Computed values

| Formula | Space group | System | Method | Remark | Result |
|---|---|---|---|---|---|
| PbZnPdRu | P4mm, No. 99 | -1.6% (001) biaxial strain | PET-MAD-S 1.6 (machine-learned potential) | - | softest optical mode frequency at q = 0 (negative if unstable) 81.61 cm^-1 |
| TiC | P63/mmc | - | MACE-MPA-0 (machine-learned potential) | - | relative energy (rocksalt phase = 0) 249.0 meV/atom |
| rock-salt MgSe | Fm-3m, No. 225 | - | DFT (r2SCAN) | - | isotropic aggregate VS 3.345 km/s; elastic-constant Debye temperature TD 403.2 K |
| InSc₃O₆ | R3, No. 146 | - | MACE-MPA-0 (machine-learned potential) | without LO-TO splitting | highest optical phonon frequency at Γ 607 cm^-1 |
| Ni₆LiNaGe₄ | Immm, No. 71 | - | DFT-PBE | - | heat of formation -0.26 eV per atom |
| Sb₂AsPO₁₀ | C2, No. 5 | -1.5% strain applied along the [001] axis | HSE06@PBE | - | calculated VBM–CBM gap 3.97 eV |
| Ga₂InScO₆ | R3, No. 146 | - | DFT-PBE | doubtful | directional harmonic mean hole mass ⟨1/mh*⟩⁻¹ 1.982 mₑ |
| Mo₂WTa₂ | Fmmm, No. 69 | -0.8% strain applied along the [001] axis | DFT-PBEsol | - | maximum first-shell bond length around molybdenum 3.195 Å; mean ε_trans 0.275 % |